Compound  Symmetry  Functional  Result
Na11CuC12O12N12(1 0 0) surface  C2  r2SCAN  E_surf 0.57 J/m²
PbHg10Ge4Te20  I-4  r2SCAN+rVV10  magnetic moment per atom 0.00 μ_B/atom
Sn3GeO8  P-421m  r2SCAN  mean atomic volume 11.4 Å³ per atom
Fe3Zn2B(2 1 1) surface  P4132  r2SCAN  E_surf 2.12 J/m²
YAg3Si2O7  P63/m  r2SCAN  vertical energy gap from the conduction band edge to the next band up 1.21 eV; minimum VB1–VB2 splitting over states near the VBM 0.00 eV; minimum eigenvalue of the hole effective-mass tensor 6.15 mₑ; highest hole effective mass in any crystal direction 24.91 mₑ; magnitude of the exchange splitting of the valence band edge 0.00 eV; energy separation to the next band at the valence band maximum 0.11 eV
SrCu3O4  Cmmm  r2SCAN+U  mean atomic volume 13.3 Å³ per atom
Ta2Ga3As  Amm2  r2SCAN  bulk modulus K 152 GPa
TlPa3O8  P-3m1  r2SCAN+rVV10  ΔHf -3.45 eV/atom
Ni8Zn3GeSi12  F-43m  r2SCAN  mean atomic volume 13.3 Å³ per atom
MgCd2ZnO4  Imma  HSE06  calculated energy band gap 1.94 eV
Mg2Ti3Pd17Au6  P4/mmm  r2SCAN  mean atomic volume 15.5 Å³ per atom
Pd5Pb2Ge  Pbam  r2SCAN  ΔHf -0.28 eV/atom